DFT results

HSE06 hybrid DFT run on 4H-SiC (space group P63mc), Mn on C's site, on the 2a site with 4 Si neighbours at a mean 1.89 Å finished: minimum Mn–C interatomic distance in charge state +2 = 2.08 angstrom, displacement of Mn from the lattice site in charge state +2 = 1.44 angstrom, minimum Mn–Si interatomic distance in charge state +1 = 2.14 angstrom, displacement of Mn from the lattice site in charge state +1 = 1.04 angstrom, minimum Mn–Si interatomic distance in charge state 0 = 2.08 angstrom, displacement of Mn from the lattice site in charge state 0 = 1.07 angstrom